First-principles data

formula; space group; case; theory; surface energy [J/m2]
Sr3CuRhO6; C2/c; (100) surface; DFT (r2SCAN); 1.20
Ca2AlCrO5; Ima2; (010) slab; DFT (r2SCAN); 1.62
ZrTi2Ni; Cmcm; (041) surface, no spin; DFT (r2SCAN); 2.15
Li4ScF7; P-1; (010) surface; DFT (r2SCAN); 0.07
Li6CuGa2; R-3m; (10-11) surface; DFT (r2SCAN); 0.65
ZrNbGa; I4/mmm; (001) slab; DFT (r2SCAN); 1.62
Zr4MnCu; P4/mcc; (210) surface; DFT (r2SCAN); 1.98
BaCa2O3; P-3m1; (10-11) slab; DFT (r2SCAN); 0.64
Sr3CoNbO7; Aea2; (111) slab; DFT (r2SCAN); 1.03
Cd3MnS4; P-43m; (211) slab; DFT (r2SCAN); 0.71
Ti3Zn2N; P4132; (111) surface; DFT (r2SCAN); 2.09
Hf4Ni3P8; P-4m2; (113) slab, spin-paired calculation; DFT (r2SCAN); 1.31
LaRhHg; Cmcm; (111) slab; DFT (r2SCAN); 0.79
MgCrO4; Cmcm; (010) slab, spin-paired calculation; DFT (r2SCAN); 0.70
LaAg2Al3; P6/mmm; (20-21) surface; DFT (r2SCAN); 1.16
W2C; P-31m; (10-11) slab; DFT (r2SCAN); 2.94